Computed values

| crystal | space group | case | functional | calculated absorption onset relative to the band gap [eV] | index of refraction n for 589 nm light | birefringence Δn at 589 nm |
|---|---|---|---|---|---|---|
| Ba3CaMoO7 | P21/m, No. 11 | gap: G0W0, wavelength: 589, thickness: 500 | an independent-particle absorption spectrum (r2SCAN, shifted to G0W0's gap) | 0.28 | 2.11 | 0.027 |